Simulation summary

According to r2SCAN+rVV10, the reaction Si-H* + SiMe3(NC4H8) → Si-SiMe3* + pyrrolidine (ligand exchange on a hydrogen-ended surface) on silicon (100)-(2×1) surface, dimer dangling bonds each saturated by one H (cell cross-section 1.18 nm² parallel to the surface) (remark: not checked against measurements) has a transition-state energy relative to the adsorbed state of 1.20 eV, an apparent barrier referenced to separated reactants of 0.70 eV, a reverse barrier height with respect to the products in their adsorbed state of 0.91 eV and an overall energy barrier including desorption (largest rise from any state to a later one) of 1.20 eV.